We ran hybrid DFT (HSE06) on Ba2PtCu intermetallic (space group Amm2) and found that its lowest optical phonon at the zone centre (negative if imaginary) is 60.27 cm⁻¹.
We ran DFT-PBEsol on Co3Al4 intermetallic (space group I4/mmm) and found that its lowest optical phonon at the zone centre (negative if imaginary) is 133.5 cm⁻¹.
We ran DFT (r2SCAN) on RuPt intermetallic (space group P4/mmm) and found that its lowest optical phonon at the zone centre (negative if imaginary) is 157.1 cm⁻¹.
When MgCdC2N4 (space group R-3m) is calculated with DFT-PBEsol, the lowest optical phonon at the zone centre (negative if imaginary) is 38.10 cm⁻¹, the mean electronic relative permittivity is 3.925, the long-wavelength refractive index (mean over directions) is 1.981 and the birefringence (extraordinary less ordinary index) is 0.631.
When YHfIr2 intermetallic (space group P4/mmm) is calculated with MACE-MPA-0 (machine-learned potential), the lowest optical phonon at the zone centre (negative if imaginary) is 73.59 cm⁻¹.
When the titanium niobium nitride Ti3NbN2 (space group Imma) is calculated with SevenNet-l3i5 (machine-learned potential), the lowest optical phonon at the zone centre (negative if imaginary) is -49.87 cm⁻¹.
We ran PET-OMat-S (machine-learned potential) on B2 AgCd (+2.25% biaxial strain in (001), no Poisson relaxation) and found that its lowest optical phonon at the zone centre (negative if imaginary) is 104.8 cm⁻¹.
When VZrCN (space group P4mm) is calculated with PET-OMat-S (machine-learned potential), the lowest optical phonon at the zone centre (negative if imaginary) is -37.13 cm⁻¹.
We ran DFT-PBEsol on RhLi7 intermetallic (space group Fm-3m) and found that its lowest optical phonon at the zone centre (negative if imaginary) is 103.8 cm⁻¹.
We ran rVV10 on BiSb3P4Se4 (space group P1) and found that its lowest optical phonon at the zone centre (negative if imaginary) is 27.07 cm⁻¹.
We ran PET-OMAD-S (machine-learned potential) on the tantalum niobium carbide TaNbC2 (space group P-6m2) (at a pressure of 5 GPa) and found that its lowest optical phonon at the zone centre (negative if imaginary) is 153.2 cm⁻¹.
When Pb3STe2 (space group Immm) is calculated with DFT-PBEsol, the lowest optical phonon at the zone centre (negative if imaginary) is -72.10 cm⁻¹.
When CdSiF6 (space group R-3) is calculated with DFT-PBEsol, the lowest optical phonon at the zone centre (negative if imaginary) is 112.2 cm⁻¹.
When Mg3Al3Si2TaO14 (space group P321) is calculated with MACE-MPA-0 (machine-learned potential), the lowest optical phonon at the zone centre (negative if imaginary) is -139.3 cm⁻¹.
When the scandium cobalt fluoride ScCoF6 (space group R-3) is calculated with PET-OMat-S (machine-learned potential), the lowest optical phonon at the zone centre (negative if imaginary) is 96.85 cm⁻¹.
When Al8Pb (space group I4/mmm) is calculated with DFT-PBEsol, the lowest optical phonon at the zone centre (negative if imaginary) is 48.75 cm⁻¹.
We ran hybrid DFT (HSE06) on Nb6MnIn (space group Pm-3) and found that its lowest optical phonon at the zone centre (negative if imaginary) is 97.30 cm⁻¹.
We ran DFT-PBEsol on Mn2GeSe4 (space group I-42m) and found that its lowest optical phonon at the zone centre (negative if imaginary) is 46.84 cm⁻¹.
When the copper rhodium bromide Cu2RhBr6 (space group R-3) is calculated with r²SCAN+D3(BJ), the lowest optical phonon at the zone centre (negative if imaginary) is -81.94 cm⁻¹.
When UCuGa intermetallic (space group P-62m) is calculated with DFT-PBEsol, the lowest optical phonon at the zone centre (negative if imaginary) is 46.27 cm⁻¹.
When Ag3Cd2AsO6 (space group C2/m) is calculated with DFT-PBEsol, the lowest optical phonon at the zone centre (negative if imaginary) is 28.37 cm⁻¹.
When LaSr3Pd intermetallic (space group I4mm) is calculated with PET-MAD-S 1.6 (machine-learned potential), the lowest optical phonon at the zone centre (negative if imaginary) is 40.14 cm⁻¹.
We ran MACE-MPA-0 (machine-learned potential) on LaMnCoP2 (space group F222) and found that its lowest optical phonon at the zone centre (negative if imaginary) is 79.11 cm⁻¹.
When β-BeO is calculated with Tersoff (force field), the lowest optical phonon at the zone centre (negative if imaginary) is 186.8 cm⁻¹.
When Al2NbB4 (space group Immm) is calculated with PET-MAD-S 1.6 (machine-learned potential), the lowest optical phonon at the zone centre (negative if imaginary) is 207.8 cm⁻¹.
We ran DFT-PBEsol on the scandium nickel carbide ScNiC2 (space group Amm2) and found that its lowest optical phonon at the zone centre (negative if imaginary) is 221.0 cm⁻¹.
When the barium strontium tin oxide Ba2SrSn2O7 (space group I4/mmm) is calculated with rigid-ion Morse (force field), the lowest optical phonon at the zone centre (negative if imaginary) is 62.84 cm⁻¹.
We ran DFT-PBEsol on the lanthanum cobalt germanide La2Co2Ge (space group R-3m) and found that its lowest optical phonon at the zone centre (negative if imaginary) is 22.32 cm⁻¹.
We ran r²SCAN+D3(BJ) on AgH4C2N3Se2 (space group P21/c) and found that its lowest optical phonon at the zone centre (negative if imaginary) is 21.41 cm⁻¹, its mean electronic relative permittivity is 3.896 and its long-wavelength refractive index (mean over directions) is 1.974.
When the aluminum indium nitride Al3In2N5 (space group Immm) (keeping the Sc3In2N5 lattice) is calculated with DFT (r2SCAN), the lowest optical phonon at the zone centre (negative if imaginary) is -278.7 cm⁻¹.
When Pb2CaNP (space group P4/mmm) is calculated with PET-OMat-S (machine-learned potential), the lowest optical phonon at the zone centre (negative if imaginary) is -225.1 cm⁻¹.
We ran SOGGA on Mg2ZnAl (space group Amm2) and found that its lowest optical phonon at the zone centre (negative if imaginary) is 99.14 cm⁻¹.